{"compound": "Nb2TaSi3Ge3", "space_group": "C2", "method": "rev-vdW-DF2", "density of states within about 0.2 eV of the Fermi level [states/eV per atom]": 0.394}